First-principles data

According to PBEsol (partly with r2SCAN force constants) + T-matrix and Boltzmann transport, Co replacing In (Co_In) in ZnInGaO4 [#160] (ordered model, charge +1, 1 unpaired electron, no free-carrier scattering, 1e20 defects/cm³) (remark: the same calculation in r2SCAN missed its lab check on dopants that give free carriers; the defect's scattering is probably a little low; leaves out scattering by the defect's spin or reorientation; the change in the bonds probably reaches beyond the atoms calculated; the real, disordered material conducts heat much less well; sensitive to a small gap between the defect's levels) has a phonon thermal conductivity normal to the c-axis at 300 K of 22.2 W/mK and a phonon thermal conductivity parallel to the c-axis at T = 300 K of 15.3 W/mK. At the HSE06 (partly with r2SCAN force constants) + T-matrix and Boltzmann transport level, As replacing O (As_O) in corundum-type Ga2O3 (charge +5, As relaxed off the site, like an interstitial beside a vacancy, no free-carrier scattering, 1e20 defects/cm³, averaged over directions) (remark: the same calculation in r2SCAN missed its lab check on dopants that give free carriers; the defect's scattering is probably a little low; rough, as a distortion around the defect is nearly unstable) shows a lattice thermal conductivity (T = 300 K, boundary mean free path Λb = 20 nm) of 4.12 W/mK, a lattice thermal conductivity (T = 300 K, boundary mean free path Λb = 100 nm) of 5.23 W/mK and a lattice thermal conductivity (T = 300 K, boundary mean free path Λb = 1000 nm) of 6.58 W/mK. According to HSE06 (partly with r2SCAN force constants) + T-matrix and Boltzmann transport, Pt replacing Zn (Pt_Zn) in wurtzite ZnO [#186] (neutral, 2 unpaired electrons, Pt relaxed off the site, averaged over directions) (remark: the same calculation in r2SCAN missed its lab check; leaves out scattering by the defect's spin or reorientation) has a κph (T = 300 K, n_def = 1 × 10¹⁷ cm⁻³) of 54.0 W/mK, a lattice thermal conductivity at 300 K for a defect concentration of 1 × 10¹⁸ cm⁻³ of 52.6 W/mK, a kL (300 K, defect conc. 1e19 cm⁻³) of 44.0 W/mK, a lattice thermal conductivity at 300 K for a defect concentration of 1 × 10²⁰ cm⁻³ of 24.0 W/mK and a lattice thermal conductivity at 300 K for a defect concentration of 1 × 10²¹ cm⁻³ of 7.85 W/mK. According to HSE06 (partly with r2SCAN force constants) + T-matrix and Boltzmann transport, Al replacing Sn (Al_Sn) in rutile SnO2 [#136] (neutral, 1 unpaired electron, 1e20 defects/cm³, averaged over directions) (remark: the same calculation in r2SCAN missed its lab check; leaves out scattering by the defect's spin or reorientation) has a lattice thermal conductivity (T = 300 K, boundary mean free path Λb = 20 nm) of 10.1 W/mK, a lattice thermal conductivity (T = 300 K, boundary mean free path Λb = 100 nm) of 17.2 W/mK and a lattice thermal conductivity (T = 300 K, boundary mean free path Λb = 1000 nm) of 25.7 W/mK. At the r2SCAN + T-matrix and Boltzmann transport level, an interstitial B atom (B_i) in wurtzite GaN [#186] (charge +1, no free-carrier scattering, 1e20 defects/cm³) (remark: this method missed its lab check on dopants that give free carriers; the defect's scattering is probably a little low) shows a phonon thermal conductivity normal to the c-axis at 300 K of 124 W/mK and a phonon thermal conductivity parallel to the c-axis at T = 300 K of 119 W/mK. According to r2SCAN + T-matrix and Boltzmann transport, B replacing Se (B_Se) in zinc blende ZnSe (charge -1, 2 unpaired electrons, no free-carrier scattering, 1e20 defects/cm³) (remark: this method missed its lab check on dopants that give free carriers; the defect's scattering is probably a little low; leaves out scattering by the defect's spin or reorientation) has a lattice thermal conductivity (T = 300 K, boundary mean free path Λb = 20 nm) of 3.48 W/mK, a lattice thermal conductivity (T = 300 K, boundary mean free path Λb = 100 nm) of 6.56 W/mK and a lattice thermal conductivity (T = 300 K, boundary mean free path Λb = 1000 nm) of 10.8 W/mK. According to PBEsol (partly with r2SCAN force constants) + T-matrix and Boltzmann transport, interstitial Fe in wurtzite InN [P63mc] (charge +2, 4 unpaired electrons, no free-carrier scattering, averaged over directions) (remark: the same calculation in r2SCAN missed its lab check on dopants that give free carriers; the defect's scattering is probably a little low; leaves out scattering by the defect's spin or reorientation; the host's gap nearly or wholly closes in this functional) has a κph (T = 300 K, n_def = 1 × 10¹⁷ cm⁻³) of 112 W/mK, a lattice thermal conductivity at 300 K for a defect concentration of 1 × 10¹⁸ cm⁻³ of 109 W/mK, a kL (300 K, defect conc. 1e19 cm⁻³) of 91.7 W/mK, a lattice thermal conductivity at 300 K for a defect concentration of 1 × 10²⁰ cm⁻³ of 50.9 W/mK and a lattice thermal conductivity at 300 K for a defect concentration of 1 × 10²¹ cm⁻³ of 20.7 W/mK. At the PBEsol (partly with r2SCAN force constants) + T-matrix and Boltzmann transport level, an interstitial Ti atom (Ti_i) in zinc blende GaAs [#216] (charge +1, 3 unpaired electrons, no free-carrier scattering) (remark: the same calculation in r2SCAN missed its lab check on dopants that give free carriers; the defect's scattering is probably a little low; leaves out scattering by the defect's spin or reorientation) shows a κph (T = 300 K, n_def = 1 × 10¹⁷ cm⁻³) of 35.9 W/mK, a lattice thermal conductivity at 300 K for a defect concentration of 1 × 10¹⁸ cm⁻³ of 35.7 W/mK, a kL (300 K, defect conc. 1e19 cm⁻³) of 33.7 W/mK, a lattice thermal conductivity at 300 K for a defect concentration of 1 × 10²⁰ cm⁻³ of 24.3 W/mK and a lattice thermal conductivity at 300 K for a defect concentration of 1 × 10²¹ cm⁻³ of 11.6 W/mK. At the HSE06 (partly with r2SCAN force constants) + T-matrix and Boltzmann transport level, interstitial Co in diamond-cubic Ge [Fd-3m] (charge +1, 2 unpaired electrons, no free-carrier scattering) (remark: the same calculation in r2SCAN missed its lab check on dopants that give free carriers; leaves out scattering by the defect's spin or reorientation) shows a κph (T = 300 K, n_def = 1 × 10¹⁷ cm⁻³) of 66.5 W/mK, a lattice thermal conductivity at 300 K for a defect concentration of 1 × 10¹⁸ cm⁻³ of 66.3 W/mK, a kL (300 K, defect conc. 1e19 cm⁻³) of 64.5 W/mK, a lattice thermal conductivity at 300 K for a defect concentration of 1 × 10²⁰ cm⁻³ of 53.7 W/mK and a lattice thermal conductivity at 300 K for a defect concentration of 1 × 10²¹ cm⁻³ of 29.6 W/mK. At the PBEsol (partly with r2SCAN force constants) + T-matrix and Boltzmann transport level, F replacing Te (F_Te) in zinc blende ZnTe (charge +1, F relaxed off the site, no free-carrier scattering) (remark: the same calculation in r2SCAN missed its lab check on dopants that give free carriers; the defect's scattering is probably a little low) shows a κph (T = 300 K, n_def = 1 × 10¹⁷ cm⁻³) of 21.5 W/mK, a lattice thermal conductivity at 300 K for a defect concentration of 1 × 10¹⁸ cm⁻³ of 20.5 W/mK, a kL (300 K, defect conc. 1e19 cm⁻³) of 15.2 W/mK, a lattice thermal conductivity at 300 K for a defect concentration of 1 × 10²⁰ cm⁻³ of 6.81 W/mK and a lattice thermal conductivity at 300 K for a defect concentration of 1 × 10²¹ cm⁻³ of 2.29 W/mK. At the r2SCAN + T-matrix and Boltzmann transport level, an interstitial Ni atom (Ni_i) in α-Al2O3 [#167] (neutral, 1e20 defects/cm³) (remark: this method missed its lab check) shows a phonon thermal conductivity normal to the c-axis at 300 K of 24.9 W/mK and a phonon thermal conductivity parallel to the c-axis at T = 300 K of 26.3 W/mK. According to HSE06 (partly with r2SCAN force constants) + T-matrix and Boltzmann transport, an interstitial W atom (W_i) in zinc blende BAs (neutral) (remark: the same calculation in r2SCAN missed its lab check; from a small supercell, whose images affect the defect strongly) has a κph (T = 300 K, n_def = 1 × 10¹⁷ cm⁻³) of 1530 W/mK, a lattice thermal conductivity at 300 K for a defect concentration of 1 × 10¹⁸ cm⁻³ of 1020 W/mK, a kL (300 K, defect conc. 1e19 cm⁻³) of 303 W/mK and a lattice thermal conductivity at 300 K for a defect concentration of 1 × 10²⁰ cm⁻³ of 75.4 W/mK. At the r2SCAN + T-matrix and Boltzmann transport level, an interstitial Au atom (Au_i) in beta-Si3N4 (charge +1, no free-carrier scattering, 1e20 defects/cm³) (remark: this method missed its lab check on dopants that give free carriers; the defect's scattering is probably a little low; this method makes the pure crystal's conductivity far too high) shows a phonon thermal conductivity normal to the c-axis at 300 K of 75.7 W/mK and a phonon thermal conductivity parallel to the c-axis at T = 300 K of 200 W/mK. At the r2SCAN + T-matrix and Boltzmann transport level, an interstitial Pt atom (Pt_i) in cubic InP [#216] (neutral) (remark: this method missed its lab check; rough, as an atom is too loosely held to be harmonic) shows a κph (T = 300 K, n_def = 1 × 10¹⁷ cm⁻³) of 62.5 W/mK, a lattice thermal conductivity at 300 K for a defect concentration of 1 × 10¹⁸ cm⁻³ of 53.4 W/mK, a kL (300 K, defect conc. 1e19 cm⁻³) of 31.3 W/mK and a lattice thermal conductivity at 300 K for a defect concentration of 1 × 10²⁰ cm⁻³ of 11.2 W/mK. At the r2SCAN + T-matrix and Boltzmann transport level, Cr on C's site in C [Fd-3m] (charge +1, 1 unpaired electron, no free-carrier scattering, 1e20 defects/cm³) (remark: this method missed its lab check on dopants that give free carriers; leaves out scattering by the defect's spin or reorientation; rough, as its electronic state depends on the k-points; sensitive to a small gap between the defect's levels) shows a LTC at 300 K with the defect modelled solely by its mass difference ΔM of 698 W/mK and a lattice thermal conductivity κL at 300 K including only the force-constant perturbation of the defect of 542 W/mK. At the PBEsol (partly with r2SCAN force constants) + T-matrix and Boltzmann transport level, Cu on C's site in 3C-SiC [F-43m] (charge +2, 1 unpaired electron, no free-carrier scattering) (remark: the same calculation in r2SCAN missed its lab check on dopants that give free carriers; the defect's scattering is probably a little low; leaves out scattering by the defect's spin or reorientation; may not be converged in the phonon mesh; rough, as its electronic state depends on the k-points; sensitive to a small gap between the defect's levels) shows a κph (T = 300 K, n_def = 1 × 10¹⁷ cm⁻³) of 479 W/mK, a lattice thermal conductivity at 300 K for a defect concentration of 1 × 10¹⁸ cm⁻³ of 451 W/mK, a kL (300 K, defect conc. 1e19 cm⁻³) of 329 W/mK and a lattice thermal conductivity at 300 K for a defect concentration of 1 × 10²⁰ cm⁻³ of 135 W/mK. According to r2SCAN + T-matrix and Boltzmann transport, Ni on Al's site in zinc-blende AlAs [F-43m] (neutral, 3 unpaired electrons, 1e20 defects/cm³) (remark: this method missed its lab check; leaves out scattering by the defect's spin or reorientation) has a lattice thermal conductivity (T = 300 K, boundary mean free path Λb = 20 nm) of 7.95 W/mK, a lattice thermal conductivity (T = 300 K, boundary mean free path Λb = 100 nm) of 18.9 W/mK and a lattice thermal conductivity (T = 300 K, boundary mean free path Λb = 1000 nm) of 38.9 W/mK. At the HSE06 (partly with r2SCAN force constants) + T-matrix and Boltzmann transport level, an interstitial Fe atom (Fe_i) in c-BN (charge +1, 1 unpaired electron, no free-carrier scattering, 1e20 defects/cm³) (remark: the same calculation in r2SCAN missed its lab check on dopants that give free carriers; the defect's scattering is probably a little low; leaves out scattering by the defect's spin or reorientation; from a small supercell, whose images affect the defect strongly; rough, as a distortion around the defect is nearly unstable) shows a lattice thermal conductivity (T = 300 K, boundary mean free path Λb = 20 nm) of 48.4 W/mK, a lattice thermal conductivity (T = 300 K, boundary mean free path Λb = 100 nm) of 93.6 W/mK and a lattice thermal conductivity (T = 300 K, boundary mean free path Λb = 1000 nm) of 129 W/mK. At the r2SCAN + T-matrix and Boltzmann transport level, an interstitial C atom (C_i) in zinc blende Ge0.5Si0.5 (ordered model, charge +1, 1 unpaired electron, no free-carrier scattering, 1e20 defects/cm³) (remark: this method missed its lab check on dopants that give free carriers; leaves out scattering by the defect's spin or reorientation; the real, disordered material conducts heat much less well) shows a lattice thermal conductivity (T = 300 K, boundary mean free path Λb = 20 nm) of 7.77 W/mK, a lattice thermal conductivity (T = 300 K, boundary mean free path Λb = 100 nm) of 15.5 W/mK and a lattice thermal conductivity (T = 300 K, boundary mean free path Λb = 1000 nm) of 26.1 W/mK. At the HSE06 (partly with r2SCAN force constants) + T-matrix and Boltzmann transport level, Gd replacing In (Gd_In) in zinc blende InAs [#216] (neutral, 1e20 defects/cm³) (remark: the same calculation in r2SCAN missed its lab check) shows a LTC at 300 K with the defect modelled solely by its mass difference ΔM of 24.1 W/mK and a lattice thermal conductivity κL at 300 K including only the force-constant perturbation of the defect of 14.4 W/mK. According to r2SCAN + T-matrix and Boltzmann transport, Ge replacing Zr (Ge_Zr) in monoclinic ZrO2 [#14] (neutral, 1e20 defects/cm³, axes a < b < c) (remark: this method missed its lab check; the host's anharmonic force constants fit less well than usual) has a κL along a at 300 K of 9.41 W/mK, a lattice thermal conductivity along the b axis at 300 K of 10.6 W/mK and a phonon thermal conductivity normal to the (001) plane at 300 K of 8.34 W/mK. At the PBEsol (partly with r2SCAN force constants) + T-matrix and Boltzmann transport level, Cr on Al's site in wurtzite AlN [P63mc] (charge -1, 4 unpaired electrons, no free-carrier scattering, averaged over directions) (remark: the same calculation in r2SCAN missed its lab check on dopants that give free carriers; the defect's scattering is probably a little low; leaves out scattering by the defect's spin or reorientation; sensitive to a small gap between the defect's levels) shows a κph (T = 300 K, n_def = 1 × 10¹⁷ cm⁻³) of 311 W/mK, a lattice thermal conductivity at 300 K for a defect concentration of 1 × 10¹⁸ cm⁻³ of 297 W/mK, a kL (300 K, defect conc. 1e19 cm⁻³) of 239 W/mK, a lattice thermal conductivity at 300 K for a defect concentration of 1 × 10²⁰ cm⁻³ of 115 W/mK and a lattice thermal conductivity at 300 K for a defect concentration of 1 × 10²¹ cm⁻³ of 33.4 W/mK. At the HSE06 (partly with r2SCAN force constants) + T-matrix and Boltzmann transport level, an interstitial P atom (P_i) in m-HfO2 (charge +3, no free-carrier scattering, 1e20 defects/cm³, averaged over directions) (remark: the same calculation in r2SCAN missed its lab check on dopants that give free carriers; the defect's scattering is probably a little low; the host's anharmonic force constants fit less well than usual) shows a lattice thermal conductivity (T = 300 K, boundary mean free path Λb = 20 nm) of 4.21 W/mK, a lattice thermal conductivity (T = 300 K, boundary mean free path Λb = 100 nm) of 6.12 W/mK and a lattice thermal conductivity (T = 300 K, boundary mean free path Λb = 1000 nm) of 8.48 W/mK. At the HSE06 (partly with r2SCAN force constants) + T-matrix and Boltzmann transport level, an interstitial As atom (As_i) in zinc blende BP [#216] (charge +1, no free-carrier scattering, 1e20 defects/cm³) (remark: the same calculation in r2SCAN missed its lab check on dopants that give free carriers; from a small supercell, whose images affect the defect strongly) shows a κL (300 K, massless defect, IFC perturbation only) of 162 W/mK. According to PBEsol (partly with r2SCAN force constants) + T-matrix and Boltzmann transport, an interstitial N atom (N_i) in cubic In2O3 (charge +3, no free-carrier scattering, 1e20 defects/cm³) (remark: the same calculation in r2SCAN missed its lab check on dopants that give free carriers; the defect's scattering is probably a little low; rough, as an atom is too loosely held to be harmonic) has a κL (300 K, massless defect, IFC perturbation only) of 8.98 W/mK. At the HSE06 (partly with r2SCAN force constants) + T-matrix and Boltzmann transport level, P replacing Be (P_Be) in alpha-BeO (charge +1, no free-carrier scattering, 1e20 defects/cm³, averaged over directions) (remark: the same calculation in r2SCAN missed its lab check on dopants that give free carriers; the defect's scattering is probably a little low; from a small supercell, whose images affect the defect strongly) shows a lattice thermal conductivity κL at 300 K including only the force-constant perturbation of the defect of 129 W/mK.